Computed values

GGA-PBE run on GaAl2N3 (Immm) finished: lattice constant a = 2.928 Å, lattice constant b = 4.139 Å, lattice constant c = 8.790 Å